Te-substituted 3C-SiC (F-43m) at a doping level of 1.5×10²¹ atoms/cm³ (3.12% of C lattice positions), periodic array of neutral dopants, at the undoped r2SCAN lattice, no spin-orbit coupling
functional: TASK on r2SCAN geometries
remark: not checked against measurements
Bloch spectral weight of the unfolded band at the Fermi level EF: 54 %
fraction of the band's weight on tellurium at the Fermi surface: 5.3 %
projected weight of the undoped band on the atom to be replaced, at the Fermi surface: 0.9 %

Sc2RuIn [P4/mmm], r2SCAN structure
functional: LAK + Boltzmann transport with a constant mean free path
remark: the same calculation in r2SCAN missed its lab check
ordinary Hall coefficient R0 at 295 K in a weak field parallel to a (negative for electron-like carriers): 2.70 ×10⁻¹⁰ m³/C
low-field ordinary Hall coefficient RH at 295 K for B ∥ c: 9.55 ×10⁻¹⁰ m³/C
ordinary Hall effect (OHE) coefficient averaged over orientations at 295 K (weak field, negative for electrons): 4.99 ×10⁻¹⁰ m³/C

H_i near the interfaces of HfO₂ with a SiO₂ interlayer on Si(001), 0.2 Å into the amorphous SiO2 from interface 1, the upper (001) face of Si against SiO2, bonded to 2 Si at charge +1, bonded to 1 Si at charge -1
functional: HISS
remark: one site in one model; shallow levels aren't counted; its depth differs with its charge
equilibrium trap charge state with EF at Ev of Si: 1 e
q(EF = EC), Si: -1 e

a-Al₂O₃ (F coverage: 7.2 nm⁻²), reaction F* + aniline → NHPh* + HF, 1.11 nm² cell
functional: optB88-vdW//r2SCAN+rVV10
remark: r2SCAN+rVV10 missed its lab check on barriers; includes a rearrangement of the surface; one patch of a glass that a learned potential made; the slab has a lower form
ΔE‡ (from the adsorbed state): 2.29 eV

system of two uncharged Zr atoms in free space, lowest electronic state found, head-on collision, by centre-of-mass energy
functional: scalar-relativistic LDA
remark: not checked against measurements
minimum interatomic separation R_min in a collision at 1000 eV: 0.650 Å
minimum interatomic separation R_min in a collision at 3000 eV: 0.4654 Å

freestanding (110)-oriented tetragonal Hf₀.₅Zr₀.₅O₂ (P42/nmc) thin film with a thickness of 2 cation layers, indexed on a 3.6 × 3.6 × 5.2 Å cell, Hf and Zr in alternate planes, bare, held to its symmetry
functional: one-shot HSE06 on r2SCAN+rVV10 orbitals and geometries
remark: not checked against measurements; keeps its phase only while its symmetry is held; the k-mesh can miss a band edge
χ (bulk CBM, two-surface average): 3.42 eV

gas-phase dissociative ionization e⁻ + SnCl3(NHtBu) → SnCl3⁺ + NHtBu + 2 e⁻
functional: r2SCAN-D4//ωB97X-D3(BJ)
remark: not checked against measurements
Eth (thermochemical, 0 K): 11.36 eV

Hf4Al3 [P6/mmm], r2SCAN structure
functional: r2SCAN + spin-orbit coupling + Boltzmann transport with a constant mean free path
remark: the same calculation in r2SCAN missed its lab check; the mean Hall coefficient's sign depends on the scattering that is assumed; so anisotropic that a polycrystal's value can lie far from the mean
ordinary Hall coefficient R0 at 295 K in a weak field parallel to a (negative for electron-like carriers): 4.13 ×10⁻¹⁰ m³/C
low-field ordinary Hall coefficient RH at 295 K for B ∥ c: -8.61 ×10⁻¹⁰ m³/C
ordinary Hall effect (OHE) coefficient averaged over orientations at 295 K (weak field, negative for electrons): -0.116 ×10⁻¹⁰ m³/C

stepped silicon (001)-(2×1) surface, nonrebonded SB edge structure, all other surface sites capped by H, reaction SiH4(g) → SiH3* + H* (dissociative adsorption) at two neighbouring atoms of a step's edge (bare Si and bare Si), 4.73 nm² cell
functional: transition-state theory on rev-vdW-DF2//r2SCAN+rVV10
remark: r2SCAN+rVV10 missed its lab check on barriers; a spin crossing wasn't calculated
decadic logarithm of the rate per available site in 1/s, from the gas phase over the barrier, at 1 Torr and 400 °C: 4.0
decadic logarithm of the rate per available site in 1/s, from the gas phase over the barrier, at 1 Torr and 600 °C: 3.7
decadic logarithm of the rate per available site in 1/s, from the gas phase over the barrier, at 1 Torr and 800 °C: 3.6
decadic logarithm of the rate per available site in 1/s, from the gas phase over the barrier, at 1 Torr and 1000 °C: 3.6

adsorbate-free Ru(0001), I atom (bonded to Hf, and to 3 Ru of the surface; one of 2 alike) of intact adsorbed HfI4, coverage 0.99 per nm²
functional: r2SCAN ΔSCF on r2SCAN+rVV10 geometries
remark: not checked against measurements; partly dissociated, with a bond stretched by over 18%
chemical shift of the iodine 3d5/2 binding energy relative to iodine bonded to hafnium in HfI₄ vapour, corrected by adding the work function of the adsorbate-free surface: -0.94 eV
initial-state I 3d5/2 chemical shift referenced to Hf-bonded I in the free HfI₄ molecule, after adding the surface's pre-adsorption work function: 1.66 eV
core-hole screening part of the I 3d5/2 CLS relative to I bonded to Hf in an isolated HfI₄ molecule, with the pre-adsorption surface work function added to the binding energy: -2.60 eV

clean p(2×2)-reconstructed Si(100) surface with asymmetric dimers compared with amorphous Al₂O₃ bearing 7.2 OH groups per nm², initial uptake of B2H6 with no inhibitor, precursor at 10 Pa
functional: transition-state theory on rev-vdW-DF2//r2SCAN+rVV10 (no better than guessing on published processes)
remark: this method missed its lab check on sticking probabilities; first steps on ideal surfaces, not a film's selectivity; one patch of a glass that a learned potential made; the limits are for a further step that takes 1 s or no time; the slab has a lower form; this approach missed its lab check on selectivity; uptake on Al2O3 may be too high; uptake on bare Si may be too low
lower limit on log10 of the uptake rate on the bare Si surface normalized to that on Al₂O₃ at 400 °C: -1.3
lower limit on log10 of the uptake rate on the bare Si surface normalized to that on Al₂O₃ at 500 °C: -2.8
lower limit on log10 of the uptake rate on the bare Si surface normalized to that on Al₂O₃ at 600 °C: -3.9
log₁₀ of the bare Si to Al₂O₃ uptake-rate ratio at 400 °C (upper limit): 4.0
log₁₀ of the bare Si to Al₂O₃ uptake-rate ratio at 500 °C (upper limit): 3.4
log₁₀ of the bare Si to Al₂O₃ uptake-rate ratio at 600 °C (upper limit): 3.0

layered hexagonal (held flat) ZnO with Li on 8.33% of the cation sites and In on 8.33% of the cation sites, stress-free, one quasi-random Zn40Li4In4O48 cell
functional: DFT-LDA
remark: not checked against measurements
energy referenced to the wurtzite polymorph: 77.4 meV per formula unit